Calculated properties

Within r²SCAN, thiospinel CuIr2S4 (space group Fd-3m) is found to have a spin polarization of the current (negative for minority spin) of 0.00 %, a minimum plasma energy ħω_p over all directions of 2.28 eV, a plasma frequency maximized over polarization directions of 2.28 eV, a bulk resistivity times mean free path, ρ0λ of 24.7 10⁻¹⁶ Ω m², a ρλ figure of merit along the optimum axis of 24.7 10⁻¹⁶ Ω m² and a resistivity scaling figure of merit ρ0 × λ (worst axis) of 24.7 10⁻¹⁶ Ω m². Within r²SCAN, Bi2FeO6 (space group P2_1/m) is found to have a V/N of 13.9 Å^3/atom. NiV4S8 (space group C2/m) (double counting: following, kelvin: 600) was studied in r2SCAN+DMFT at 600 K, where its magnetic-ion contribution to the states at the poorer edge of the DMFT gap (0 if there is no gap or a wide band sets it) equals 0.00 %. Within r²SCAN, KLiS (space group P63/mmc) is found to have a r2SCAN-BTE κl ∥ a at 300 K of 4.41 W/(m·K), a r2SCAN lattice thermal conductivity κL in the b direction at 300 K from the phonon Boltzmann equation of 4.41 W/(m·K), a c-axis lattice thermal conductivity at 300 K from the Boltzmann transport equation with r2SCAN of 2.75 W/(m·K), a phonon mean free path at 50% cumulative lattice thermal conductivity at 300 K (BTE, r2SCAN) of 11.2 nm, an average lattice thermal conductivity κL at 300 K without isotope scattering (Boltzmann transport equation, r2SCAN) of 3.95 W/(m·K) and a proportion of heat-carrying phonon scattering due to four-phonon interactions in an r2SCAN BTE calculation at 300 K of 21.1 %. Within r²SCAN, CaHf(BO3)2 (space group R-3) is found to have a magnetic moment of 0.00 μ_B/atom. Ca4Rh5P5 (space group Cmcm) was studied in r2SCAN+rVV10, with independent particles, where its 365 nm k value of the film equals 1.97 and its optical constant n of the film at a wavelength of 365 nm equals 1.73. The (041) facet of CsNdCdTe3 (space group Cmcm) was studied in r2SCAN+rVV10, where its surface energy σ equals 0.38 J/m². ScHf3O (space group Pm-3m) was studied in r²SCAN, where its computed band gap Eg equals 0.00 eV.